Simulation summary

Formula, Symmetry, System, Method, Remark, Surface energy γ [J/m²]
tetragonal PtK2H4(100), P4_2/mnm, 5.6 Å thick film, PET-MAD-S 1.6+D3(BJ) (machine-learned potential), -, 0.33
monoclinic WTi4(010), P2_1/m, 9.1 Å thick film, PBEsol, -, 2.14
rhombohedral Pt2TiZrSi2(11-20), R3m, 4.2 Å thick film, PBEsol, -, 2.09
TaCu2Al, P4/mmm, "(110) surface, 6.1 Å film", PET-OMat-S (machine-learned potential), -, 1.77
WVO4, Pbcn, "(010) surface, 11.0 Å film", PBEsol, not the ground state; doubtful, 1.57
orthorhombic LaO2(010), Amm2, 7.4 Å thick film, TM, doubtful: it includes the strain energy of another functional's geometry, 1.27
tetragonal NiTiHf2(110), P4/mmm, 4.4 Å thick film, PBEsol, -, 1.73
orthorhombic RhNb(110), Pmma, 5.1 Å thick film, r²SCAN, -, 2.55
tetragonal Au3V(101), P4/nmm, 9.1 Å thick film, LDA, doubtful: it includes the strain energy of another functional's geometry, 1.65
orthorhombic IrBa2O3(010), Immm, 4.0 Å thick film, PET-MAD-S 1.6 (machine-learned potential), -, 0.87
Sr2RhGa6, P-3m1, "(10-10) surface, 5.2 Å film", r²SCAN, doubtful: it includes the strain energy of another functional's geometry, 0.54
tetragonal MgBaAsH(100), P4/nmm, 11.0 Å thick film, LDA, -, 0.97
tetragonal ZnHf2(100), I4/mmm, 6.4 Å thick film, PET-OMat-S (machine-learned potential), -, 1.83
tetragonal Rh4MoZr5(110), P4/mmm, 9.3 Å thick film, HSE06, doubtful: it includes the strain energy of another functional's geometry, 1.72
Ca2YAg, P4mm, "(110) surface, 12.9 Å film", PBEsol, -, 0.69
monoclinic AlGa3InP5(010), Cm, 3.9 Å thick film, LDA, doubtful: it includes the strain energy of another functional's geometry, 0.78
Cr2AlC, R-3m, "(11-20) surface, 4.2 Å film", PET-OMat-S (machine-learned potential), -, 2.55
hexagonal Cu2Nb(11-20), P6/mmm, 10.6 Å thick film, optB86b-vdW, doubtful: it includes the strain energy of another functional's geometry, 2.46
tetragonal Sn2Pd4La(101), I4/mcm, 11.7 Å thick film, HSE06, doubtful: it includes the strain energy of another functional's geometry, 1.18
monoclinic Sn4CuAu2(001), C2/m, 11.7 Å thick film, HSE12, doubtful: it includes the strain energy of another functional's geometry, 0.57
orthorhombic Ni3CoFe(110), Cmcm, 13.8 Å thick film, BEEF-vdW, doubtful: it includes the strain energy of another functional's geometry, 2.56
SrCaNiZn, R3m, "(11-20) surface, 8.3 Å film", AM05, -, 0.99
tetragonal Al2Ga2Mg(100), I4/mmm, 8.2 Å thick film, r²SCAN, -, 0.83
tetragonal CuPdBaSb2(100), P4/nmm, 4.7 Å thick film, HSE06, doubtful: it includes the strain energy of another functional's geometry, 0.63
MoAl2, Cmcm, "(001) surface, 11.0 Å film", HISS, doubtful: it includes the strain energy of another functional's geometry, 2.59
tetragonal InNi2Pu2(100), P4/mbm, 7.1 Å thick film, PBEsol, not the ground state, 1.46
monoclinic Bi3SeS3(010), P2_1/m, 7.7 Å thick film, HSEsol, doubtful: it includes the strain energy of another functional's geometry, 0.19
tetragonal Ga3CrTi4(100), I4/mmm, 6.4 Å thick film, HSE06, doubtful: it includes the strain energy of another functional's geometry, 2.02
tetragonal MgSO4(100), I4_1/amd, 9.9 Å thick film, PBEsol, -, 0.29
rhombohedral PdRh2Ru(10-10), R-3m, 7.7 Å thick film, MACE-MPA-0 (machine-learned potential), -, 2.21
SrAg2GeS4, Pmn21, "(110) surface, 10.6 Å film", r²SCAN, -, 0.28
tetragonal Al2Rh2Ca(100), P4/nmm, 6.4 Å thick film, PBEsol, -, 1.55